Calculated properties

compound & space group & case & method & remark & E(q = 0, Req of q = -1) − E(q = 0, Req of q = 0) [eV] & S (q = 0, from the q = -1 geometry) \\
\hline
monoclinic hafnium oxide & P21/c, monoclinic & Sc_Hf defect, N↑ − N↓ equivalent to 1 μB at q = 0 and 0 μB at q = -1 & DFT-HSE06 & the same atoms are lower as another defect; from an extrapolated curve; such values missed their lab check & 1.03 & 30 \\